Calculations on AlMeCl2 adsorbed on Si0.5Ge0.5(100)-(2×1), with one H on each dimer atom (coverage 0.82 per nm², intact) with ωB97M-V//r2SCAN+rVV10 (remark: not checked against measurements; one random arrangement of the alloy; counts from the monomer, though the vapour can be largely dimers) yield an adsorption energy, negative when adsorption is favourable of -0.80 eV.
Calculations on the electron-induced dipolar dissociation of gaseous SnFI into F⁻ and SnI⁺ with ωB97M-V//ωB97X-D3(BJ) (remark: not checked against measurements) yield a minimum energy thermochemically required for the reaction at 0 K of 8.64 eV.
With r2SCAN+rVV10, we obtain for the reaction MoO2Cl2 → MoO2Cl* + Cl* at a full inhibitor layer of hexamethyldisilazane (bound by SiMe3(NHSiMe3) → SiC3H10N* + SiC3H9*; 1.3 per nm²) on bare Mo(110) surface (1.54 nm² supercell) (remark: not checked against measurements; the inhibitors move aside, over an unknown barrier) a ΔE, separated reactants → adsorbed products of -4.35 eV.
With HSE06, we obtain for a peroxo species hosting self-trapped holes (charge state +2) in reduced-density a-InGaZnO4 (5.53 g/cm³) (on atoms within a few Å of an O site at the VBM, initially bonded to Zn (1.89 Å), Zn (1.91 Å) and In (2.13 Å)) (remark: a learned potential made the glass; not checked against measurements, and a related check on crystals missed; a single hole may be bound too weakly; one site in one model) an effective Hubbard correlation energy U of the defect of -0.14 eV.
With DD-PBE0, we obtain for N_O in amorphous In-Ga-Zn-O (In:Ga:Zn = 10:1:1) (remark: a learned potential made the glass; not checked against measurements, and a related check on crystals missed; a single hole may be bound too weakly) a site-to-site standard deviation of the +1/0 thermodynamic transition level of 0.31 eV, a site-to-site standard deviation of the 0/-1 thermodynamic transition level of 0.46 eV, a standard deviation of ε(+1/0) − E_VBM across sites of 0.28 eV and a standard deviation of ε(0/-1) − E_VBM across sites of 0.49 eV.
With HSE06, we obtain for Mo on the Ti site (MoTi) in TiZrPb2O6 in R3m (remark: less sure for a partly filled d or f shell; a charge may not be stable; the host's gap is unsure) a (+/0) level relative to the valence band maximum of 2.51 eV, a (+/0) level's depth below the conduction band minimum of 1.42 eV, a (0/-) level relative to the valence band maximum of 2.67 eV and a (0/-) level's depth below the conduction band minimum of 1.26 eV.
With RPBE//rev-vdW-DF2, we obtain for Rh(211) slab with adsorbed atomic F (remark: the same calculation in rev-vdW-DF2 missed its lab check on binding energies) a Gibbs free energy change on adsorption (harmonic) at 200 °C and 10 Pa of -2.85 eV, a Gibbs free energy change on adsorption (harmonic) at 300 °C and 10 Pa of -2.65 eV and a Gibbs free energy change on adsorption (harmonic) at 400 °C and 10 Pa of -2.44 eV.
With PBEsol, we obtain for a lone Ru adatom on Cu(100) with Ru substituting for one in four surface-layer atoms (remark: the added element's arrangement is assumed) a nearest-neighbor Cu distance at the saddle point of the minimum-barrier hop of 2.28 Å, a height above the topmost atom of the clean surface at the saddle point of the lowest-barrier hop of 1.39 Å, a Bader charge in the transition state (TS) of the easiest hop of -0.03 e and an absolute Hirshfeld spin moment of the adatom at the saddle point of the easiest hop of 1.32 μ_B.
Calculations on the gas-phase reaction ScFCl2 → ScCl2 + F with a collision-limit estimate on ωB97M(2)//PBE0-D3(BJ) (remark: not checked against measurements) yield a log10 of the upper limit to the high-pressure-limit rate constant (s⁻¹) at 200 °C of -54.7, a log10 of the upper limit to the high-pressure-limit rate constant (s⁻¹) at 300 °C of -42.2 and a log10 of the upper limit to the high-pressure-limit rate constant (s⁻¹) at 400 °C of -33.4.
With r2SCAN on r2SCAN+rVV10 geometries, we obtain for a C atom (in C3H9Si; bonded to 3 H and Si; one of 3 alike) of the adsorbed product of the step N-H* + SiMe3(NMe2) → N-SiMe3* + HNMe2 on aminated monoclinic HfO2(001) with 3.8 × 10¹⁴ cm⁻² bridging NH2 and 3.8 × 10¹⁴ cm⁻² bridging OH (θ = 0.95 nm⁻²) (remark: the surface is metastable, as it has a lower form; the product may have lower forms) a ground-state Bader charge of C of -0.75 e, a net Bader charge of the core-ionized carbon atom, core-hole charge included of -1.41 e, an extra electrons in the adsorbate's Bader volumes with the core hole relative to the ground state (overestimate of charge transfer) of 0.09 and a spread of the C 1s initial-state shifts across like atoms (highest minus lowest) of 0.08 eV.
Calculations on the etch step XeF2(g) → 2 F (each on 1 Ge) + Xe (near the surface, with no covalent bond to it) (XeF2 breaking its Xe-F bond) on adsorbate-free Ge(100)-p(2×2) with tilted Ge–Ge dimers (1.28 nm² surface cell) with r2SCAN+rVV10 (remark: not checked against measurements) yield an E_rxn (product minus isolated reactants) of -6.14 eV.
Calculations on HfCl4 on unpassivated Si(111) (2×2) with adatoms and rest atoms (molecular adsorption, coverage 0.65 nm⁻²) with CCSD(T)-corrected RPA+rSE//r2SCAN+rVV10 (remark: not checked against measurements; the cluster correction is less sure than usual; partly dissociated, with a bond stretched by over 18%; at best metastable, as a reacted form is lower in r2SCAN+rVV10) yield an adsorption energy, negative when adsorption is favourable of -1.56 eV.
With r²SCAN, we obtain for a Zn atom (bonded to 4 O; 2.62 Å from the defect) at an O vacancy holding one H (charge -1; as H on metal; the missing O was bonded to 2 Ga and 2 Zn; nearest metals Ga at 1.8 Å, Zn at 2.6 Å, Zn at 2.8 Å, Zn at 3.3 Å and Zn at 3.4 Å) in amorphous Ga-Zn oxide (Ga:Zn = 1:2) (remark: such values missed their lab check; a learned potential made the glass; metals trap two of the electrons, and in HSE06 such forms are almost never as stable as charge +1; includes a lasting rearrangement of the glass; the sign means little, as η is near 1) a ⁶⁷Zn quadrupolar coupling constant C_Q of 24.4 MHz and a quadrupolar asymmetry parameter η_Q of 0.98.
Calculations on a C atom (bonded to H, 2 C and Co; one of 5 alike) of intact adsorbed CoCp(CO)2 on bare Ru(0001) (coverage 0.99 per nm²) with r2SCAN on r2SCAN+rVV10 geometries (remark: at best metastable, as a reacted form is lower) yield a ground-state Bader charge of C of -0.18 e, a net Bader charge of the core-ionized carbon atom, core-hole charge included of -1.24 e, an extra electrons in the adsorbate's Bader volumes with the core hole relative to the ground state (overestimate of charge transfer) of 0.78 and a spread of the C 1s initial-state shifts across like atoms (highest minus lowest) of 0.10 eV.
With ωB97X-D3(BJ), we obtain for gaseous Sn(OtBu)⁺ (singlet, cation of: (tert-butoxo)tin) an internuclear separation R(Sn–O) of 1.849 Å.
With HSE06 on r2SCAN geometries, we obtain for an H atom (neighbours In at 1.83 Å (which has 4 O), Zn at 1.86 Å (3 O); nearest O at 2.56 and 2.76 Å) at an O vacancy holding two H (charge +1; as two H on metals; the missing O was bonded to 1 In and 3 Zn; nearest metals In at 1.9 Å, Zn at 2.1 Å, Zn at 2.2 Å, Zn at 2.4 Å and In at 3.3 Å) in indium zinc oxide (amorphous, 1 In per 3 Zn) (remark: a learned potential made the glass; the structure isn't a minimum in HSE06; this form is never the stable one in HSE06) a Fermi contact term of the ¹H hyperfine interaction of 11.6 MHz, a ¹H HFCC (smallest-magnitude principal component) of 9.5 MHz, a ¹H A-tensor principal value (middle by absolute value) of 9.8 MHz and a principal value of A(¹H) with the largest magnitude of 15.3 MHz.